Computed values

When a surface F atom (bonded to Ti; level with the surface's top heavy atom; one of 6 alike) of fluorinated anatase TiO2(001), with 4.7 terminal F per nm² is calculated with r2SCAN+rVV10 (remark: the real surface's full reconstruction is left out), the bond length F-Ti is 1.74 Å. When an F atom (bonded to Ti, and to Al of the surface) of intact adsorbed TiF4 on amorphous Al2O3 with 7.2 OH per nm² (coverage 0.90 per nm²) is calculated with r2SCAN+rVV10 (remark: one small patch, and a learned potential made the glass; the surface is metastable, as it has a lower form; partly dissociated, with a bond stretched by over 18%; a bond of the surface opens), the bond length F-Ti is 2.09 Å, the bond length F-Al (to the surface) is 1.79 Å and the height above the adsorbate-free surface's top heavy atom is -0.2 Å. When an F atom (bonded to Ti, and to Ru of the surface) of intact adsorbed TiF4 on bare RuAl (110) substrate (coverage 1.00 per nm²) is calculated with r2SCAN+rVV10, the bond length F-Ti is 1.90 Å, the bond length F-Ru (to the surface) is 2.18 Å and the height above the adsorbate-free surface's top heavy atom is 2.2 Å. We ran r2SCAN+rVV10 on an F atom (bonded to Ti of the surface; one of 2 alike) of reacted SF6 (split into F4S (with no bond to the surface) and 2 × F (on Ti)) on TiN(111), with a full layer of O in the places of the next N, and H on one O in three (coverage 1.08 per nm²) (remark: an idealized termination; other products may be lower) and found that its bond length F-Ti (to the surface) is 1.81 Å and its height above the adsorbate-free surface's top heavy atom is 2.4 Å. We ran r2SCAN+rVV10 on an F atom (bonded to Ti, and to Ir of the surface; one of 2 alike) of intact adsorbed TiF4 on adsorbate-free Ir(111) (coverage 0.98 per nm²) and found that its bond length F-Ti is 1.97 Å, its bond length F-Ir (to the surface) is 2.12 Å and its height above the adsorbate-free surface's top heavy atom is 2.2 Å. We ran r2SCAN+rVV10 on an F atom (bonded to Ti) of intact adsorbed TiF4 on bare Rh(111) (coverage 1.01 per nm²) and found that its bond length F-Ti is 1.76 Å and its height above the adsorbate-free surface's top heavy atom is 3.5 Å.